{"compound": "In2Al3GaN6", "space_group": "Cm", "method": "GGA-PBE", "volume [Å³/atom]": 12}
{"compound": "tantalum(V) oxide", "space_group": "Pmmn, #59", "system": "(100) surface, 9.6 Å thick layer", "method": "HSE06@PBE", "ionization potential [eV]": 7.3}
{"compound": "Al₃PAs₂", "space_group": "P3m1, #156", "system": "(112̄0) surface, 6.0 Å thick layer", "method": "GGA-PBE", "electron affinity [eV]": 5.1}
{"compound": "Fe2O3", "space_group": "R-3c", "system": "(0001) surface, 4.4 Å film", "method": "GGA-PBEsol", "remark": "doubtful", "surface energy [J/m2]": 1.2, "observed": "Fe2O3 (haematite, R-3c): mean surface energy 1.357 J/m² (surface free energy in vacuo)"}
{"compound": "Ge₂SiN₄", "space_group": "Cc, #9", "method": "HSE03", "calculated widest gap near the Fermi level [eV]": 3.583, "calculated gap between filled and empty levels [eV]": 3.583}
{"compound": "tantalum vanadium oxide (TaVO₅)", "space_group": "P2₁/m, #11", "system": "(010) surface, 9.3 Å thick layer", "method": "r²SCAN", "electron affinity [eV]": 5.2}
{"compound": "Mg₅S₄Te", "space_group": "I4̄m2, #119", "system": "(100) surface, 4.1 Å thick layer", "method": "HSE", "ionization potential [eV]": 5.0}
{"compound": "Mo₂S₃Se", "space_group": "P2₁/m, #11", "system": "freestanding sheet, 1 layer thick", "method": "PBE+D3(BJ)", "mean distance to the nearest neighbour [Å]": 2.421, "height between the outermost atoms [Å]": 3.292, "lattice constant a [Å]": 3.184, "lattice constant b [Å]": 5.509}